Calculated properties

Task: estimate the hybrid DFT (HSE06) result for the (100) surface of Sr4PbS5 [I4/mmm] (4.2 Å film).
Answer: theoretical band gap 3.04 eV

Task: estimate the hybrid DFT (HSE06) result for Ta2Ni2GeSi [Pmc21].
Answer: theoretical band gap 0.00 eV

Q: What does DFT (r2SCAN) give for the (100) surface plane of MoCr4 intermetallic [No. 87] (16.1 Å film)?
A: The theoretical band gap is 0.00 eV.

Q: What does HSEsol give for the (010) surface plane of zirconium oxide (Zr2O) [No. 58] (8.5 Å film)?
A: The theoretical band gap is 0.00 eV.

Task: estimate the HSE12 result for CdO [P63/mmc].
Answer: theoretical band gap 1.52 eV
When CdO (phase not stated) is measured, the band gap is 0.84 eV (low-temperature data where available).

Task: estimate the DFT (LDA) result for CdAl4As2P2S [No. 6].
Answer: theoretical band gap 1.32 eV

Q: What does hybrid DFT (HSE06) give for the (10-10) surface plane of Sr2Mg6Sn3 intermetallic [No. 189] (7.5 Å film)?
A: The theoretical band gap is 0.00 eV.

Task: estimate the DFT-PBEsol result for the (110) surface plane of Co5GaAl4 intermetallic [No. 123] (8.0 Å film).
Answer: theoretical band gap 0.00 eV